Simulation summary

orthorhombic Na4Li7Cu3SnTe9 [C2221] / HSEsol / mass per unit volume 4.56 g/cm³ / E_hull (compound itself excluded from the hull) 46 meV atom⁻¹
W4MnSi2 [C2/c] / DFT-r2SCAN / mass per unit volume 14.31 g/cm³ / E_hull (compound itself excluded from the hull) 35 meV atom⁻¹ / cohesion energy 6.49 eV atom⁻¹ / N(E_F) 0.59 per eV per atom
triclinic Cu3VO5 [P-1] / r2SCAN+U / mass per unit volume 5.64 g/cm³ / E_hull (compound itself excluded from the hull) 17 meV atom⁻¹
triclinic Bi6TcO12 [P-1] / DFT-r2SCAN / mass per unit volume 8.84 g/cm³ / cohesion energy 4.18 eV atom⁻¹
rhombohedral CuNiRu2O6 [R3] / r2SCAN+U / mass per unit volume 6.78 g/cm³ / E_hull (compound itself excluded from the hull) 93 meV atom⁻¹ / N(E_F) 0.41 per eV per atom
cubic BeMn3O4 [P-43m] / r2SCAN+U / mass per unit volume 4.40 g/cm³ / E_hull (compound itself excluded from the hull) 80 meV atom⁻¹
orthorhombic Zr3CoZn [Cmc21] / DFT-r2SCAN / mass per unit volume 7.06 g/cm³ / E_hull (compound itself excluded from the hull) 14 meV atom⁻¹ / cohesion energy 4.90 eV atom⁻¹ / N(E_F) 0.79 per eV per atom
tetragonal MnAl2Sn [P4/nmm] / DFT-r2SCAN / mass per unit volume 5.46 g/cm³ / E_hull (compound itself excluded from the hull) 68 meV atom⁻¹ / cohesion energy 3.55 eV atom⁻¹ / N(E_F) 0.39 per eV per atom
InVO4 [I41/a] / DFT-r2SCAN / mass per unit volume 5.81 g/cm³ / E_hull (compound itself excluded from the hull) 48 meV atom⁻¹ / cohesion energy 5.29 eV atom⁻¹; vs experiment: InVO4 (phase not stated): density 4.61 g/cm³ (crystalline phase)
cubic ScBe4Al [F-43m] / DFT-r2SCAN / mass per unit volume 2.58 g/cm³ / cohesion energy 3.83 eV atom⁻¹ / N(E_F) 0.317 per eV per atom
tetragonal zirconium dioxide (ZrO2) [P42/nmc] / DFT-r2SCAN / mass per unit volume 6.03 g/cm³ / E_hull (compound itself excluded from the hull) 27 meV atom⁻¹ / cohesion energy 7.51 eV atom⁻¹; vs experiment: density 6.09 g/cm³ (tetragonal, ceramic, Y2O3-stabilised); ZrO2 (phase not stated): cohesive energy 7.7 eV per atom (heat of atomization, solid oxide)
TiTa3C [P21/m] / DFT-r2SCAN / mass per unit volume 12.88 g/cm³ / E_hull (compound itself excluded from the hull) 116 meV atom⁻¹ / cohesion energy 7.56 eV atom⁻¹ / N(E_F) 0.72 per eV per atom
rhombohedral LiTi4V3N8 [R-3m] / DFT-r2SCAN / mass per unit volume 5.26 g/cm³ / E_hull (compound itself excluded from the hull) 34 meV atom⁻¹ / cohesion energy 6.13 eV atom⁻¹ / N(E_F) 0.23 per eV per atom
monoclinic AgV2O5 [C2] / r2SCAN+U / mass per unit volume 4.33 g/cm³ / E_hull (compound itself excluded from the hull) 89 meV atom⁻¹
orthorhombic Mn5AgGe4 [Amm2] / DFT-r2SCAN / mass per unit volume 6.74 g/cm³ / E_hull (compound itself excluded from the hull) 61 meV atom⁻¹ / cohesion energy 3.55 eV atom⁻¹ / N(E_F) 0.46 per eV per atom
orthorhombic ScSi3N5 [Pnma] / DFT-r2SCAN / mass per unit volume 3.31 g/cm³ / E_hull (compound itself excluded from the hull) 71 meV atom⁻¹ / cohesion energy 6.07 eV atom⁻¹
rhombohedral V4Mn2C5 [R-3m] / DFT-r2SCAN / mass per unit volume 6.06 g/cm³ / cohesion energy 6.15 eV atom⁻¹ / N(E_F) 0.478 per eV per atom
Al2RuO5 [C2/c] / DFT-r2SCAN / mass per unit volume 5.13 g/cm³ / E_hull (compound itself excluded from the hull) 76 meV atom⁻¹ / cohesion energy 5.90 eV atom⁻¹
orthorhombic LiSc2O3 [Cmmm] / DFT-r2SCAN / mass per unit volume 3.94 g/cm³ / E_hull (compound itself excluded from the hull) 26 meV atom⁻¹ / cohesion energy 6.24 eV atom⁻¹ / N(E_F) 0.21 per eV per atom
monoclinic KAl2SbO6 [Cm] / DFT-r2SCAN / mass per unit volume 4.40 g/cm³ / E_hull (compound itself excluded from the hull) 7 meV atom⁻¹ / cohesion energy 5.30 eV atom⁻¹
orthorhombic La2GeTe4 [Pbam] / r2SCAN+rVV10 / mass per unit volume 6.11 g/cm³ / E_hull (compound itself excluded from the hull) 131 meV atom⁻¹ / cohesion energy 4.49 eV atom⁻¹
monoclinic molybdenum pentafluoride (MoF5) [C2/m] / r2SCAN+U+rVV10 / mass per unit volume 3.96 g/cm³ / E_hull (compound itself excluded from the hull) -5 meV atom⁻¹; vs experiment: density 3.5 g/cm³
hexagonal Y3BO3N2 [P-6m2] / DFT-r2SCAN / mass per unit volume 4.41 g/cm³ / E_hull (compound itself excluded from the hull) 109 meV atom⁻¹ / cohesion energy 6.86 eV atom⁻¹
monoclinic Ti2Ni3Bi3 [Cm] / r2SCAN+rVV10 / mass per unit volume 9.51 g/cm³ / E_hull (compound itself excluded from the hull) 65 meV atom⁻¹ / cohesion energy 4.27 eV atom⁻¹ / N(E_F) 0.54 per eV per atom